Task: estimate the Boltzmann equation in r²SCAN, with Al's mass set to 69.7 result for Al<sub>2</sub>PSb [R3m] (temperature: 300, mass of: Al, mass: 69.7).
Answer: Tr(κ<sub>ph</sub>)/3 at T = 300 K from the phonon Boltzmann equation at the r2SCAN level, with one atomic species assigned a different mass 27.82 W/m·K, largest principal value of the r2SCAN BTE lattice thermal conductivity tensor at 300 K with the mass of one element artificially altered 29.05 W/m·K, minimum over directions of the lattice thermal conductivity κ<sub>l</sub> at 300 K from r2SCAN Boltzmann transport with mass substitution on one element 25.35 W/m·K, κ<sub>lat</sub> anisotropy ratio (max/min) at 300 K from the r2SCAN phonon BTE with mass substitution on a single element 1.15, isotopically pure average lattice thermal conductivity at 300 K (r2SCAN, BTE, one element's mass changed) 28.10 W/m·K and mean fractional linewidth ⟨Γ/ω⟩ at T = 300 K from the phonon BTE (r2SCAN, one element assigned a different mass) 0.66 %

Q: What does DFT-PBEsol give for Y<sub>2</sub>CH [R-3m]?
A: The mean atomic volume is 16 A^3/atom.

Q: What does r²SCAN+rVV10 give for Bi<sub>3</sub>S<sub>6</sub>Si (1 1 0) [Cmc2<sub>1</sub>]?
A: The surface energy is 0.1 J/m².

Task: estimate the Boltzmann equation in the hybrid HSE06 result for wolframite InTaO4 [P2/c] (temperature: 300).
Answer: HSE06-BTE ⟨κ<sub>l</sub>⟩ at 300 K 12.16 W/m·K, lattice thermal conductivity along the least conductive direction at 300 K (BTE, HSE06) 9.06 W/m·K, max-to-min anisotropy ratio of the phonon thermal conductivity at 300 K from HSE06 BTE calculations 1.70, mean frequency-normalised phonon linewidth at 300 K from HSE06 Boltzmann transport 1.47 % and κ<sub>C</sub>/(κ<sub>P</sub> + κ<sub>C</sub>) at 300 K (phonon BTE, HSE06) 2.86 %

Task: estimate the hybrid DFT (HSE06) result for O'3-NaNiO2 [C2/m].
Answer: calculated E<sub>g</sub> (direct) 2.66 eV, calculated density 4.82 g/cm^3 and energy above the lowest-energy combination of other phases -35 meV per atom
Experimentally, it has a density of 4.72 g/cm³ (monoclinic low-temperature form).

Task: estimate the G₀W₀@r²SCAN result for CsCu<sub>4</sub>Se<sub>3</sub> [P4/mmm].
Answer: G0W0 quasiparticle lifetime of electrons 2 eV above the Fermi level 9.3 fs, hot-electron inelastic mean free path at 2 eV calculated with G0W0 4.3 nm, hot-electron inelastic mean free path at 5 eV calculated with G0W0 1.3 nm, G0W0 hole lifetime at 2 eV 1.5 fs and hot-hole inelastic mean free path λ<sub>h</sub> at 2 eV from one-shot GW 0.1 nm

Task: estimate the phonons alone in r²SCAN, at 300 K result for N<sub>4</sub>Sc<sub>2</sub>Zr<sub>3</sub> [C2/m] (spin-orbit: if heavy).
Answer: phonon contribution to the electrical resistivity at 300 K at the r2SCAN level, with any spin-orbit coupling (SOC) correction included 30.43 μΩ·cm and electron MFP at 300 K (r²SCAN, incl. SOC correction if any) 5.2 nm

Task: estimate the a learned potential, quasi-harmonic to first order, on a structure that the potential relaxed and DFT didn't result for scandium monogermanide [Cmcm].
Answer: orientationally averaged coefficient of linear thermal expansion α at 300 K from a machine-learned interatomic potential 11.4 ppm/°C, average linear CTE (300–1000 K, MLIP) 12.0 ppm/°C, thermodynamic Grüneisen parameter at 300 K computed with a machine-learned interatomic potential 1.61, thermal pressure coefficient at 300 K from a machine-learning potential 3.29 MPa/K, a-axis CTE at 300 K (MLIP) 9.9 ppm/°C and b-axis CTE at 300 K (ML potential) 12.1 ppm/°C

Q: What does DFT-PBEsol give for CuSi<sub>4</sub>Ti<sub>2</sub> [Cmcm]?
A: The 300 K nanowire resistivity for a square cross section 8 nm on a side is 43.6 μΩ·cm.

Task: estimate the DFT (r2SCAN) result for MgPbPr [I4/mmm].
Answer: calculated density 7.20 g/cm^3, energy above the lowest-energy combination of other phases -69 meV per atom and D(E<sub>F</sub>) 0.39 per eV per atom

Q: What does Boltzmann equation in r²SCAN+rVV10 give for orthorhombic palladium disulfide?
A: The off-diagonal share of the lattice thermal conductivity at 300 K from r2SCAN Boltzmann transport is 0.26 %, the highest-to-lowest directional ratio of lattice thermal conductivity κ<sub>l</sub> at 300 K obtained by solving the BTE with r2SCAN force constants is 11.62, the smallest principal value of the lattice thermal conductivity tensor at 300 K from the Boltzmann transport equation with r²SCAN is 2.96 W/m·K, the r2SCAN BTE mode-averaged phonon linewidth normalized by frequency at 300 K is 0.57 % and the mean phonon thermal conductivity κ<sub>ph</sub> at 300 K calculated using r2SCAN with van der Waals corrections is 22.5 W/m·K.

Task: estimate the DFT (r2SCAN) result for the (110) surface of B2 TiAl [Pm-3m].
Answer: WF 4.5 eV

Q: What does DFT (r2SCAN) give for Er<sub>4</sub>Ge<sub>4</sub>Na (1 0 1) [Pnma]?
A: The surface energy is 1.1 J/m².

Task: estimate the DFT (r2SCAN) result for YBiO3 [R3c].
Answer: ε<sub>elec</sub> from r2SCAN 4.87

Q: What does DFT (r2SCAN) give for Cr<sub>5</sub>Ga [Cmmm]?
A: The mean atomic volume is 13 A^3/atom.

Q: What does DFT (r2SCAN) give for shandite-type Co<sub>3</sub>S<sub>2</sub>Sn<sub>2</sub>?
A: The shear modulus is 63 GPa and the Young's modulus is 158 GPa.